According to HSE06, CsTlCdTiO4 [I-4] has an optical absorption threshold at 10 per micron of 4.444 eV, a spectral reflectance at 589 nm of 10.71 %, a real refractive index (589 nm) of 1.973, an extinction coefficient at 589 nm of 0.000, a real refractive index (193 nm) of 2.150 and an extinction coefficient at 193 nm of 0.783.

According to rev-vdW-DF2, a (100)-oriented BaCuSi surface [P4/nmm] (t_film = 6.2 Å) has a density of electronic states g(E) within roughly 0.2 eV on either side of the Fermi level of 0.645 states/eV per atom.

According to BLYP, chromium substituting for zirconium in ZrNi₂Si₂ [I4/mmm] (1-in-5 replacement) has a density of electronic states g(E) within roughly 0.4 eV on either side of the Fermi level of 0.598 states/eV per atom, a DOS spin polarization near EF of 0.15 %, a total spin moment per cell of 2.588 μB and a maximum atom-resolved spin moment of 3.066 μB.

According to r²SCAN, a (010)-oriented SrHOI surface [Pnma] (t_film = 10.5 Å) has an E_vac − E_CBM of 1.4 eV.

At the HSE06 level, a neutral palladium-on-magnesium antisite defect in MgY₃Pd₄ [P4/mmm] (32-atom cell, μi = μi(pure element)) (remark: doubtful: it includes the strain energy of another functional's geometry) shows a formation enthalpy of 0.1 eV.

At the r²SCAN level, InGaTeS [Ima2] shows a computed band gap Eg of 0.0 eV.

At the HSE06 level, germanium substituting for bismuth (site 2 of 2) in rhombohedral BaBiO₃ (1-in-6 replacement) shows a computed widest gap in the density of states around EF of 0.835 eV and a computed HOMO-LUMO gap of 0.000 eV.

At the PBEsol level, Si₃Ge₅O₁₆ [P1] shows a mixing enthalpy with respect to C2/c SiO₂ and C2/c GeO₂ of 10.91 meV atom⁻¹.

At the LDA level, the (100) surface of Au2Ag2SnBi [I4mm] (4.1 Å film) (remark: doubtful) shows a density of electronic states g(E) within roughly 0.2 eV on either side of the Fermi level of 0.406 states/eV per atom.

At the HSE06 level, the (100) surface of SrNi2Si2N [I4/mmm] (7.6 Å film) shows a work function Φ of 3.3 eV.

At the HISS level, a (101̄1)-oriented ScTi₃In₃ surface [P6₃/m] (t_film = 7.8 Å) shows a work function Φ of 3.9 eV.

According to BEEF-vdW, a neutral nickel-on-aluminum antisite defect (next to 4 Al, 4 Nb and 4 Ni) in NbMoNi₂Al₄ [P4̄m2] (32-atom cell, μi = μi(pure element)) (remark: doubtful: it includes the strain energy of another functional's geometry) has a formation enthalpy of 0.3 eV.

According to r²SCAN, a neutral calcium-on-platinum antisite defect (12-fold site) in CaPt₅Sb [P1̄] (42-atom cell, μi = μi(pure element)) has a formation enthalpy of -2.3 eV.

At the mBEEF level, Bi₂S₃O₁₂ [C2/c] (remark: doubtful: it includes the strain energy of another functional's geometry) shows a formation energy from the elements of -1.6 eV/atom. In the lab, Bi2S3O12 (phase not stated) shows a formation enthalpy of -607.1 kcal/mol (298 K).

According to r²SCAN+rVV10, a neutral vacancy on the oxygen sublattice (2-fold site) in PbVO₃Cl [Pnma] (48-atom simulation cell) has a total spin moment per cell of 2 μB and a maximum atom-resolved spin moment of 0.390 μB.

According to r²SCAN, a (101̄0)-oriented HfTiGe surface [P6̄2m] (t_film = 12.1 Å) has a surface energy σ of 2.4 J m-2.

At the HSE06 level, the (11-20) surface of SrNiAl2 [R3m] (4.2 Å film) (remark: doubtful: it includes the strain energy of another functional's geometry) shows a surface energy σ of 1.0 J m-2.

At the PBEsol level, a (110)-oriented film of CrTi₂Te₄ (~7 Å thick, indexed on the ordered crystal's axes, outermost Te replaced by S) shows a work function Φ of 4.6 eV.

According to PBEsol, Ba₃SrO₃ [R3m] has a V/N of 29 Å³/atom.

At the r²SCAN+D3(BJ) level, a 2D sheet of ZrTe₃ [P2₁/m] (2 monolayers) shows an avg. NN distance rNN of 2.887 Å, a z_max − z_min of the atomic positions of 16.92 Å and an average layer-to-layer distance of 10.11 Å.

According to r²SCAN, Tl substituting for In in Ti4InN2S [P-6m2] (1 in 4) has a cell parameter a of 3.139 Å, a length of lattice vector c of 12.45 Å, an average nearest-neighbor distance at the 12-coordinate dopant site of 3.069 Å and a relative change in volume per atom of 0.275 %.

According to r²SCAN+rVV10, a (001)-oriented Zr₃Al₂O surface [P4₁32] (t_film = 5.5 Å) (remark: doubtful: the gap is so narrow that the bands may be crossed or inverted) has a computed band gap Eg of 0.0 eV.

At the WC level, a (110)-oriented Ti₄MoNi surface [P4/mmm] (t_film = 6.6 Å) shows a density of electronic states g(E) within roughly 0.2 eV on either side of the Fermi level of 1.417 states/eV per atom.

According to vdW-DF-C09, a neutral vacancy on the strontium sublattice (10-fold site) in Sr₃AlO₄H [I4/mcm] (36-atom simulation cell) (remark: doubtful: the moment doesn't fit the electron count, so bands are partly filled on this k-mesh) has a total spin moment per cell of 1.778 μB and a maximum atom-resolved spin moment of 0.159 μB.